DFT results

subsurface N interstitial in Ru(10-10) (the most weakly bound atom of an adsorbed layer of 10.1 N atoms/nm² (7 per cell), with the others left on the surface, most stable site up to 2.15 Å deep) was studied in rev-vdW-DF2 (remark: metastable, as a structure with another adatom moved lies lower), where its largest displacement of a host atom (in the cell, from all its N atoms together) equals 0.89 Å and its strain energy of the host lattice (in the cell, from all its N atoms together) equals 3.09 eV. Within HSE06//r2SCAN+rVV10, the reaction O(surface) + F2(g) → 2 F(surface) + 1/2 O2(g) on initially adsorbate-free anatase TiO<sub>2</sub>(001) with 7.0 × 10¹⁴ O atoms/cm² replaced, 2 F for each O (1.28 nm² cell) (remark: not checked against measurements; the starting surface has a lower form) is found to have a mean reaction energy (from zero up to this coverage) of -4.90 eV. Within PBEsol on rescaled r2SCAN geometries, a free-standing 1.51 nm diameter [001] nanowire of NiSi (space group Pnma) (84 atoms per repeat, as Ni42Si42, 300 K, current along the wire) (remark: not checked against measurements; partly reconstructed from the ideal cut) is found to have a ballistic conductance (Fermi level shifted by -0.2 eV) of 4.95 G₀, a ballistic conductance (Fermi level shifted by -0.1 eV) of 4.96 G₀, a ballistic conductance (Fermi level shifted by +0.1 eV) of 4.87 G₀ and a ballistic conductance (Fermi level shifted by +0.2 eV) of 5.44 G₀. Within r2SCAN on r2SCAN+rVV10 geometries, a Cl atom (bonded to 2 Hf of the surface) of reacted SiH3Cl (split into SiH3 (on O) and Cl (on Hf)) on bare m-HfO<sub>2</sub>(-111) surface (coverage 0.76 per nm²) (remark: other products may be lower) is found to have a Bader charge of Cl (ground state) of -0.71 e, a Bader charge of Cl (with the core hole, counting its charge) of 0.03 e and an adsorbate's gain of Bader electrons with the core hole (which overstates the charge transfer) of 0.24. Within HSE06, a germanium substitutional on silicon adjacent to a carbon substitutional on silicon in α-quartz silica (space group P3<sub>2</sub>21, No. 154) (net spin 1 μB at charge -1 and 0 μB at charge -2) (remark: one charge is never the lowest (negative U); the same atoms are lower as another defect) is found to have a mass-weighted displacement ΔQ between the charge states (-1/-2) of 4.34 amu^½ Å and a largest displacement of an atom between the charge states (-1/-2) of 0.38 Å. Sb6/Pt(111) (lowest heaped or upright form) was studied in r2SCAN+rVV10 (remark: the program warned about an electronic state), where its shortest Sb-Sb distance within the cluster equals 2.55 Å, its shortest distance to a surface Pt atom equals 2.54 Å, its net Bader charge on the cluster equals 2.63 e, its net Hirshfeld spin moment on the cluster equals 0.3 μB and its adhesion energy against the free cluster frozen in this shape (positive if bound) equals 15.86 eV. Cl on Te's site next to In on Cd's site in zinc-blende CdTe (space group F-43m) (charge 0, atom: Cl with 3 Cd at 2.75 to 2.76 Å and 1 In at 3.31 Å, part of the defect) was studied in PBEsol ΔSCF on r2SCAN geometries (remark: such values missed their lab check, which had only other elements), where its core-level Cl 2p binding-energy shift (relative to Cl on Te's site at charge +1) equals -0.44 eV. Within ωB97X-D3(BJ), the transition state of the gas-phase abstraction Ru(EtCp)(dmpd) + F → Ru(cyclo[C(CHCH3)CHCHCHCH])(dmpd) + HF (doublet path; dmpd: 2,4-dimethylpentadienyl) is found to have a magnitude of the imaginary frequency of 1449 cm-1, a Ru-F distance (additional bond between the two reactants) of 2.77 Å, a Ru-F Mayer bond order (additional bond between the two reactants) of 0.22, a total Hirshfeld charge on the first reactant's atoms of 0.35 e and a net spin population on the first reactant's atoms of 0.89. Hydrogen at an interstitial site adjacent to a vanadium substitutional on silicon in 4H-silicon carbide (space group P6<sub>3</sub>mc, No. 186) (4H polytype, charge -2, spin 1, on the quasi-cubic site of Si, about Cs symmetry) was studied in DD-PBE0 on HSE06 geometries, where its net spin on all the C atoms equals 0.04 electrons, its net spin on all the H atoms equals 0.06 electrons, its net spin on all the Si atoms equals 0.12 electrons and its net spin on all the V atoms equals 1.77 electrons. solid Ga2(tBu)4(CH5N2)2 (CH5N2 has SMILES C[N-]N) (molecular crystal, space group P21/c, 2 formula units per primitive cell, hypothetical packing copied from the Al analogue, an ordered model of a disordered crystal) was studied in r2SCAN-D4//rev-vdW-DF2 (remark: the same calculation in rev-vdW-DF2 missed its lab check on differences between like compounds; melting and decomposition are ignored; this method overstates metal-organics' vapor pressures, on average over tenfold), where its log10 of the vapor pressure in Pa (25 °C) equals -3.0, its log10 of the vapor pressure in Pa (125 °C) equals 2.1, its log10 of the vapor pressure in Pa (175 °C) equals 3.7, its log10 of the vapor pressure in Pa (225 °C) equals 5.0 and its sublimation temperature at a vapor pressure of 1 Torr equals 400 K. Within optB88-vdW//rev-vdW-DF2, SiH2I2 adsorbed on Si-terminated C54-TiSi2(111) precovered with 4.4 CH3CH(CH3)O per nm² (1.36 nm² cell) (remark: the same calculation in rev-vdW-DF2 missed its lab check on clean surfaces; the surface itself rearranges; the layer rearranges into a lower form than its reference; an adsorbed state may be short-lived; the search may have missed a lower arrangement of the layer) is found to have an adsorption energy (negative if bound) of -0.49 eV. Mo((CH<sub>3</sub>)<sub>3</sub>CN)2Cl<sub>2</sub>* → Mo(CH<sub>3</sub>C(CH<sub>2</sub>)(CH<sub>3</sub>)N)((CH<sub>3</sub>)<sub>3</sub>CN)Cl<sub>2</sub>* + H* over Mo(110) at 11.4 preadsorbed Si per nm² (1.75 nm² cell) was studied in rev-vdW-DF2 (remark: this method missed its lab check on clean surfaces' barriers; the surface itself rearranges), where its energy of the transition state relative to the gas-phase reactant equals -0.76 eV. A surface Al atom (bonded to 5 O, and to O of the adsorbate; 0.9 Å below the adsorbate-free surface's top heavy atom) beside intact adsorbed acetylacetone (enol) on bare amorphous Al2O3 (coverage 0.90 per nm²) was studied in HSE06 ΔSCF on r2SCAN+rVV10 geometries (remark: one small patch, and a learned potential made the glass; at best metastable, as a reacted form is lower), where its core-level Al 2p3/2 binding-energy shift (relative to the substrate's own line) equals 0.24 eV. Within PBEsol, rock salt-type ZnO:Li,Al (16.7% Li, 16.7% Al, relative to all cations) (stress-free, one quasi-random Zn32Li8Al8O48 cell) (remark: the same calculation in r2SCAN+rVV10 missed its lab check) is found to have an energy relative to the wurtzite phase of 70.2 meV per formula unit. Within r2SCAN, an O atom (bonded to 3 In and 1 Zn; 3.46 Å from the defect) at an O vacancy (charge 0; the missing O was bonded to 2 In, 1 Ga and 1 Zn; nearest metals Ga at 1.5 Å, In at 2.1 Å, In at 2.6 Å, Zn at 2.9 Å and Zn at 3.0 Å) in amorphous indium gallium zinc oxide with an atomic ratio of In:Ga:Zn = 3:2:1 (remark: such values missed their lab check; a learned potential made the glass) is found to have a quadrupole coupling C_Q of ¹⁷O of 2.32 MHz and a field-gradient asymmetry η of 0.86. Within r2SCAN, silver diffusion via vacancies in divanadium nitride (V<sub>2</sub>N) (space group P-31m, No. 162) (on V's site, paired with a vacancy of V, rich limits set by the pure elements or spontaneous vacancies, ignoring other compounds) (remark: this method missed its lab check; diffusion in real samples may be far faster) is found to have an activation energy of diffusion with equilibrium vacancies (V-rich) of 5.07 eV and an activation energy of diffusion with equilibrium vacancies (N-rich) of 3.42 eV.